Task: estimate the r²SCAN result for CuTaS3 in Pnma (calculated at 600 K).
Answer: frequency below which heat is carried (50%) 40 cm-1 and frequency below which heat is carried (90%) 92 cm-1

Q: What does r²SCAN give for Au7P10I in P-31m (calculated at 300 K)?
A: The frequency below which heat is carried in 100 nm grains (50%) is 89 cm-1 and the frequency below which heat is carried in 100 nm grains (90%) is 247 cm-1.

Q: What does r²SCAN+rVV10 give for HfS2 in R-3m?
A: The percent change of axes for 1 percent of volume (a) is 0.12 and the percent change of axes for 1 percent of volume (c) is 0.77.

Task: estimate the r²SCAN+rVV10 and r²SCAN result for K2SnBr6 in P4/mnc.
Answer: strongest Raman line 186 cm-1, strongest Raman line percent of area 67, strongest Raman line efficiency 1800 ×10⁻⁹ per cm per sr, total Raman efficiency 2600 ×10⁻⁹ per cm per sr and mean electronic permittivity 3.42

Task: estimate the r²SCAN + SOC result for holes in BaGa2H2 in P-3m1 (remark: The undoped crystal's own electrons and holes change the coefficient by 10 μV/K or more up to 10²⁰ per cm³ at 300 K, up to 10²⁰ at 600 K and up to 10²⁰ at 900 K, and the second set's often at heavier doping and lower temperature too. Those values, of which some even have their sign reversed, hang on the overlap, and on giving electrons and holes the same relaxation time. r2SCAN can close a real gap. HSE06 gives these bands no gap).
Answer: Seebeck coefficient at 900 K (doping 1e+18 per cm³) -29 μV/K, Seebeck coefficient at 900 K (doping 1e+19 per cm³) -28 μV/K, Seebeck coefficient at 900 K (doping 1e+20 per cm³) -9 μV/K and Seebeck coefficient at 900 K (doping 1e+21 per cm³) 54 μV/K

Task: estimate the HSE06 + SOC result for holes in MgMo3S4 in P-1.
Answer: highest power factor over relaxation time (300 K) 12 ×10¹⁰ W/(m K² s), highest power factor over relaxation time (600 K) 19 ×10¹⁰ W/(m K² s) and highest power factor over relaxation time (900 K) 23 ×10¹⁰ W/(m K² s)

Q: What does HSE06 + SOC give for holes in ZnVAsO6 in P-31c?
A: The Seebeck coefficient at 900 K (doping 1e+18 per cm³) is 827 μV/K, the Seebeck coefficient at 900 K (doping 1e+19 per cm³) is 629 μV/K, the Seebeck coefficient at 900 K (doping 1e+20 per cm³) is 431 μV/K and the Seebeck coefficient at 900 K (doping 1e+21 per cm³) is 233 μV/K.

Q: What does r²SCAN+rVV10 and r²SCAN give for InSbSe in Cm?
A: The elastic constant (C44) is 25.9 GPa, the elastic constant (C55) is 18.4 GPa, the elastic constant (C66) is 21.7 GPa, the elastic constant (C15) is 5.0 GPa, the elastic constant (C25) is 9.0 GPa and the elastic constant (C35) is -0.6 GPa.

Task: estimate the r²SCAN result for InTaF6 in P1 (remark: signs depend on the cell's orientation).
Answer: second-harmonic coefficient (d13) -0.05 pm/V, second-harmonic coefficient (d23) 0.03 pm/V, second-harmonic coefficient (d11) 0.02 pm/V and second-harmonic coefficient (d14) 0.00 pm/V

Q: What does HSE06 + SOC give for electrons in Ba3Si2B6O16 in P-1?
A: The Seebeck coefficient at 900 K (doping 1e+18 per cm³) is -578 μV/K, the Seebeck coefficient at 900 K (doping 1e+19 per cm³) is -381 μV/K, the Seebeck coefficient at 900 K (doping 1e+20 per cm³) is -196 μV/K and the Seebeck coefficient at 900 K (doping 1e+21 per cm³) is -72 μV/K.

Q: What does r²SCAN give for Ba2Cu2CoO2S2 in I4/mmm?
A: The nearest neighbours (Co–O) is 2.00 Å, the nearest neighbours (Cu–S) is 2.41 Å and the nearest neighbours (Ba–O) is 2.74 Å.

Q: What does r²SCAN give for LiAuF4 in C2/c (calculated at 300 K)?
A: The lattice thermal conductivity is 2.0 W/(m K), the isotopically pure lattice thermal conductivity is 2.0 W/(m K), the lattice thermal conductivity in 100 nm grains is 1.7 W/(m K), the lattice thermal diffusivity is 0.76 mm²/s, the isochoric heat capacity is 2.66 MJ/(m³ K) and the heat capacity weighted anharmonic linewidth percent of frequency is 5.1.

Task: estimate the r²SCAN result for NiZr2S4 in Cm (calculated at 300 K).
Answer: frequency below which heat is carried in 100 nm grains (50%) 71 cm-1 and frequency below which heat is carried in 100 nm grains (90%) 130 cm-1

Task: estimate the r²SCAN+U+rVV10 result for VO(OH)2 in C2/c (at 600 K).
Answer: lattice thermal conductivity (a) 7.0 W/(m K), lattice thermal conductivity (b) 9.1 W/(m K) and lattice thermal conductivity (c) 12 W/(m K)

Q: What does r²SCAN give for PbMgO3 in R3c (at 300 K)?
A: The cubic forces at classical thermal displacements percent of harmonic is 17, the four phonon percent of heat carrying phonons scattering is 3 and the tunnelling percent of conductivity is 2.

Q: What does r²SCAN give for gupeiite (Fe3Si)?
A: The strongest Raman line is 243 cm-1.